| crystal | case | functional | remark | result |
|---|---|---|---|---|
| 4H-silicon carbide | O–Mg complex (O_i–Mg_Si), 4H polytype, charge -1, Cs symmetry, atom: the defect's O, with 1 C, 1 Si and 1 Mg as neighbours | DFT (r2SCAN) | - | largest wavenumber from the one-atom partial Hessian (rest of the lattice frozen) 994 cm^-1; Einstein wavenumber along the intermediate principal axis (all other atoms fixed) 640 cm^-1; lowest principal Einstein frequency of the atom with the rest of the lattice held fixed 278 cm^-1 |
| AlN (aluminum nitride) | vacancy–B complex (VAl–BAl), charge 0, C1 symmetry, atom: the defect's B, with 4 N as neighbours | RPBE at r2SCAN's lattice | the ground state's spin is unsure | largest wavenumber from the one-atom partial Hessian (rest of the lattice frozen) 710 cm^-1 |